CdCl3 (C2, no. 5) / DFT-r2SCAN (remark: doubtful: it relaxed to a cell whose proportions differ from the given one's by over 8%) / electron effective mass 1.73 m_e
TaW4MoAs6 (P3m1, no. 156) / DFT-PBEsol / electronic density of states near the Fermi level (within about 0.4 eV) 0.965 states/eV per atom
WAs (I4_1md, no. 109) / r²SCAN+SOC / electronic density of states near the Fermi level (within about 0.2 eV) 0.594 states/eV per atom / avg. Fermi velocity v_F 4.142 10⁵ m/s
Ta2IrNi8 (C2/m, no. 12) / DFT-r2SCAN / minimum first-shell distance around Ni 2.459 Å / longest Ni bond length in the first coordination shell 2.667 Å
BaYMn4P4 (P4/mmm, no. 123) / DFT-HSE06 / magnetic moment per atom 1.72 Bohr magnetons per atom
La2CoIr3B4C2 (P-4m2, no. 115) / MACE-MPA-0 (machine-learned potential) / ΔE relative to the C222 configuration 3.377 meV per atom
InAsS4 (I-4, no. 82) / DFT-HSE06 / calculated electronic band gap 3.17 eV
CrSeBr (C2/m), on the lattice of CrTeBr / rVV10 / electron effective mass 0.56 m_e